Simulation summary

- monoclinic copper(II) fluoride, (010)-oriented surface, 11.6 Å slab: r2SCAN+D3(BJ) (remark: doubtful: it includes the strain energy of another functional's geometry) surface energy per unit area 0.76 J/m2
- Fe2SbAsS2 (No. 2), (010)-oriented surface, 10.8 Å slab: revPBE (remark: doubtful: it includes the strain energy of another functional's geometry) surface energy per unit area 0.87 J/m2
- GaAlAsSb (No. 156), (11-20)-oriented surface, 8.4 Å slab: DFT-r2SCAN (remark: doubtful: it includes the strain energy of another functional's geometry) surface energy per unit area 0.55 J/m2
- TiP-type hafnium phosphide (No. 194), (11-20)-oriented surface, 3.6 Å slab: DFT-r2SCAN surface energy per unit area 1.36 J/m2
- SnGeO4 (No. 113), (001)-oriented surface, 12.2 Å slab: DFT-PBEsol surface energy per unit area 2.35 J/m2
- Cu2GeSe4 (No. 121), (101)-oriented surface, 4.8 Å slab: DFT (LDA) (remark: doubtful: it includes the strain energy of another functional's geometry) surface energy per unit area 0.48 J/m2
- In3AlGa2P3As3 (P31m), (10-10) surface, 6.2 Å film: PET-OMAD-S+D3(BJ) (machine-learned potential) surface energy per unit area 0.81 J/m2
- intermetallic AlCu (No. 12), (100)-oriented surface, 3.8 Å slab: EAM (force field) surface energy per unit area 1.39 J/m2